Simulation summary

Calculations on In7Te8I5 (No. 1) with r2SCAN+rVV10 yield a shear modulus of 10 GPa and a tensile modulus of 25 GPa.

With r2SCAN+U, we obtain for 2H delafossite CrCuO2 a shear modulus of 57.4 GPa and a tensile modulus of 155 GPa.

With r2SCAN+U, we obtain for Mg7Fe2O9 (C2/m) a shear modulus of 115 GPa and a tensile modulus of 282 GPa.

Calculations on Fe14Ca4O25 (No. 5) with r2SCAN+U yield a shear modulus of 64 GPa and a tensile modulus of 169 GPa.

With r2SCAN, we obtain for Sc4Se4S (No. 87) a shear modulus of 49 GPa and a tensile modulus of 121 GPa.

Calculations on SnNa2Cs2Si11As10P2 (No. 1) with r2SCAN yield a shear modulus of 13 GPa and a tensile modulus of 34 GPa.

Calculations on TiNb2C2 (R-3m) with r2SCAN yield a shear modulus of 141 GPa and a tensile modulus of 352 GPa.

Calculations on CeGeO4 (I41/a) with r2SCAN yield a shear modulus of 66 GPa and a tensile modulus of 177 GPa.

With r2SCAN, we obtain for Ca2As2O7 (C2) a shear modulus of 38 GPa and a tensile modulus of 99 GPa.

With PBEsol, we obtain for LaAs2 (P21/c) a shear modulus of 40 GPa and a tensile modulus of 100 GPa.

With r2SCAN, we obtain for BaCuSi (P213) a shear modulus of 26 GPa and a tensile modulus of 67 GPa.

Calculations on La7RbSb4Te4 (No. 166) with r2SCAN+rVV10 yield a shear modulus of 26 GPa and a tensile modulus of 66 GPa.

Calculations on EuCsF4 (No. 62) with r2SCAN yield a shear modulus of 27 GPa and a tensile modulus of 70 GPa.

Calculations on Zr10C5As6 (No. 166) with r2SCAN yield a shear modulus of 95 GPa and a tensile modulus of 238 GPa.

Calculations on RuGa14SiN16 (No. 8) with r2SCAN yield a shear modulus of 94 GPa and a tensile modulus of 242 GPa.

Calculations on InNi3GeS2 (No. 166) with r2SCAN yield a shear modulus of 45 GPa and a tensile modulus of 115 GPa.